Calculated properties

zero-bias (short-circuit) FE-HfO₂(001) (Pca2_1) capacitor with two VO₂-terminated SrVO₃(001) contacts, film of 8 cation planes, cubic perovskite SrVO₃ strained to match the film, sharp interfaces with a single domain, polarization referenced to cubic fluorite by PBEsol in Quantum ESPRESSO on r2SCAN+rVV10 geometries (remark: not checked against measurements; the electrode is strained by up to 7.2%; an electrode reconstructed; sensitive to spin) => out-of-plane electric field in the film (negative if it opposes the polarization) 4.8 MV/cm
Ni(Me-amd) adsorbed on Si-terminated NiSi2(111) precovered with 15.6 Ni per nm², 1.15 nm² cell, Me-amd: N,N'-dimethylacetamidinate by r2SCAN+rVV10//rev-vdW-DF2 (remark: the same calculation in rev-vdW-DF2 missed its lab check on clean surfaces) => formation energy (against Ni(s), CH4(g), NH3(g) and H2(g)) 3.87 eV, change in adsorption energy from the clean surface (positive if weaker) 1.06 eV
gas-phase dissociative ionization e⁻ + V(NtBu)I3 → VI3⁺ + NtBu + 2 e⁻ by r2SCAN-D4//ωB97X-D3(BJ) (remark: not checked against measurements; the double hybrid and the other functionals disagree) => thermochemical threshold energy at 0 K 12.35 eV
reaction Rh(hfac)(CO)* → Rh(hfac)* + CO* on Rh(100), hfac: hexafluoroacetylacetonate by r2SCAN+rVV10//rev-vdW-DF2 (remark: this method puts whole depositions too far uphill; a bond is so stretched that an adsorbate may be little more than its pieces) => reaction energy (each species adsorbed separately) 0.27 eV
initially bare Pd(111), after adsorbing 3.8 Cl per nm², reaction HCl(g) → Cl(surface) + 1/2 H2(g), 0.79 nm² cell by RPBE//r2SCAN+rVV10 (remark: r2SCAN+rVV10 missed its lab check; its electronic state is in doubt; r2SCAN+rVV10's magnetism here may be an artefact) => mean reaction energy (from zero up to this coverage) -0.37 eV
(CH₃)₃CNH₂* → CH₃C(CH₂)(CH₃)NH₂* + H* on Mo(110) already carrying 10.7 × 10¹⁴ CO/cm², lateral cell area: 1.12 nm² by harmonic transition-state theory on RPBE//rev-vdW-DF2 (remark: may be too fast, as any rise to the separated fragments isn't counted) => log10 of the forward rate constant in s⁻¹ (200 °C) -23.0, log10 of the forward rate constant in s⁻¹ (300 °C) -17.4, log10 of the forward rate constant in s⁻¹ (400 °C) -13.4
aqueous [Zn(C5H10NO2S)(H2O)3]⁺, octahedral, singlet, ligand bound by 1 amine N, 1 carboxyl O and 1 thioether S; ligand, in any protonation state: L-methioninate by B3LYP-D4/C-PCM with 12 explicit outer waters => mean bond length from Zn to the ligand's amine N 2.112 Å, mean bond length from Zn to the ligand's carboxyl O 2.132 Å, mean bond length from Zn to the ligand's thioether S 2.590 Å, mean bond length from Zn to water 2.156 Å, number of hydrogen bonds donated to the outer waters 8, number of hydrogen bonds accepted from the outer waters 4
a-GaZnO (Ga:Zn = 2:1), Ga atom (bonded to 4 O; 3.59 Å from the defect) at an O vacancy (charge 0; the missing O was bonded to 2 Ga and 1 Zn; nearest metals Ga at 1.5 Å, Ga at 1.6 Å, Zn at 3.3 Å, Ga at 3.3 Å and Ga at 3.5 Å) by HSE06 on r2SCAN geometries (remark: such values missed their lab check; a learned potential made the glass) => quadrupole coupling C_Q of ⁷¹Ga -16.1 MHz